Computed values

- face-centered cubic Pb: r2SCAN+rVV10 total magnetic moment per atom 0.0 μB per atom
- Bi$_4$O$_5$Cl$_2$ [P2$_1$/c]: r2SCAN+rVV10 total magnetic moment per atom 0.0 μB per atom
- BaRuTeO$_6$ [P312]: r2SCAN meta-GGA (remark: the magnetic order is undecided) total magnetic moment per atom 0.0 μB per atom
- Ca3SiO5 [P63mc]: r2SCAN meta-GGA total magnetic moment per atom 0.0 μB per atom
- Sc2PdAl [Fm-3m]: r2SCAN meta-GGA total magnetic moment per atom 0.0 μB per atom
- YPt$_4$ [Imma]: r2SCAN meta-GGA total magnetic moment per atom 0.0 μB per atom
- Ag$_2$CdSiTe$_3$S [P1]: HSE06+D3 total magnetic moment per atom 0.0 μB per atom
- BaIrIn$_6$ [P4/mmm]: r2SCAN meta-GGA total magnetic moment per atom 0.0 μB per atom
- CaCuSF [P4/nmm]: r2SCAN+rVV10 total magnetic moment per atom 0.0 μB per atom
- beta-ZrNI: optB86b-vdW total magnetic moment per atom 0.0 μB per atom
- Li$_3$LaSb$_2$ [P$\bar{3}$m1]: HSE06 hybrid DFT total magnetic moment per atom 0.0 μB per atom
- Sm$_2$NiPtO$_6$ [P2$_1$/c]: r2SCAN+U (remark: 4f moments left out; the magnetic order is undecided) total magnetic moment per atom 0.0 μB per atom
- MgAl$_2$Te$_2$S$_2$ [R$\bar{3}$m]: r2SCAN+rVV10 total magnetic moment per atom 0.0 μB per atom
- Ta$_2$Ir$_6$B [Fm$\bar{3}$m]: r2SCAN meta-GGA total magnetic moment per atom 0.0 μB per atom
- Zr2MoRu [Fm-3m]: r2SCAN meta-GGA total magnetic moment per atom 0.0 μB per atom
- TbS$_2$ [P2$_1$/c]: r2SCAN+rVV10 (remark: 4f moments left out) total magnetic moment per atom 0.0 μB per atom
- NaGe$_3$SbTe$_5$ [Cm]: r2SCAN+rVV10 total magnetic moment per atom 0.0 μB per atom
- YWN$_3$ [C2/c]: r2SCAN meta-GGA total magnetic moment per atom 0.0 μB per atom
- ordered MgSe$_{0.8}$S$_{0.2}$ [I$\bar{4}$m2]: HSEsol total magnetic moment per atom 0.0 μB per atom
- ZnAl$_2$O$_4$ spinel: r2SCAN0 total magnetic moment per atom 0.0 μB per atom
- Sc$_4$AsS$_3$ [Cmmm]: r2SCAN meta-GGA total magnetic moment per atom 0.0 μB per atom
- La$_2$BeO$_4$ [Pnma]: r2SCAN meta-GGA total magnetic moment per atom 0.0 μB per atom
- ordered AgIn$_{0.5}$Al$_{0.5}$Te$_2$ [I$\bar{4}$]: r2SCAN+rVV10 total magnetic moment per atom 0.0 μB per atom
- Pd3B [C2/m]: r2SCAN meta-GGA total magnetic moment per atom 0.0 μB per atom
- tetragonal perovskite BaTiO$_3$: r2SCAN meta-GGA total magnetic moment per atom 0.0 μB per atom
- trigonal NiTiTeO6 [P-31c]: r2SCAN+U total magnetic moment per atom 0.0 μB per atom
- BiPdSe [P213]: r2SCAN+rVV10 total magnetic moment per atom 0.0 μB per atom
- ScV2O6 [P21/c]: r2SCAN+U (remark: the magnetic order is undecided) total magnetic moment per atom 0.1 μB per atom
- Sn$_2$MoO$_5$ [P2$_1$/c]: r2SCAN+rVV10 total magnetic moment per atom 0.0 μB per atom
- ZrTiInN [P-3m1]: r2SCAN meta-GGA total magnetic moment per atom 0.0 μB per atom
- ordered Sc$_{0.125}$Al$_{0.875}$N [Cm]: r2SCAN+rVV10 total magnetic moment per atom 0.0 μB per atom
- Ta$_5$Se$_2$ [I4/mmm]: optB86b-vdW total magnetic moment per atom 0.0 μB per atom